* NaCuC2 (P4/mmm, no. 123), under uniaxial strain of +1% in the [100] direction: r2SCAN+D4 (remark: without LO-TO splitting) maximum zone-center phonon frequency (no LO-TO splitting) 2004 1/cm
* AgCuCo2O4 (P-6m2, no. 187): SCAN+rVV10 (remark: doubtful) reciprocal of the direction-averaged inverse hole effective mass 7.498 m_e
* InAsO4 (I4_1/a, no. 88): LDA (remark: without LO-TO splitting) maximum zone-center phonon frequency (no LO-TO splitting) 795 1/cm
* Zr4TiMoN6 (P3m1, no. 156): GGA-PBEsol elastic stiffness coefficient c33 435.2 GPa, elastic stiffness coefficient c44 204.2 GPa, Poisson's ratio (Voigt–Reuss–Hill average) 0.285, polycrystalline longitudinal sound velocity 7.987 km s⁻¹, polycrystalline shear wave velocity 4.378 km s⁻¹, Debye temperature from elastic constants 652.8 K